Calculated properties

TlAu2Sb [Pm] by rMS-RPBEl → cell volume per atom 22.7 Å³ per atom